## cubic Pb$_{5}$Pd$_{8}$Na$_{3}$ (No. 221)
r2SCAN+rVV10 results
energy of formation: -0.23 eV per atom